Simulation summary

1. an O vacancy near the interface of GeO2 on Ge(111), 3.6 Å into the amorphous GeO2 from interface 1, at a site bonded to 2 Ge: TASK (remark: one site in one model; one charge is only metastable; the same calculation in HSE06 missed its lab check) ε(0/-1) − E_VBM, Ge 1.53 eV, ε(0/-2) − E_VBM, Ge 1.24 eV, ε(-1/-2) − E_VBM, Ge 0.96 eV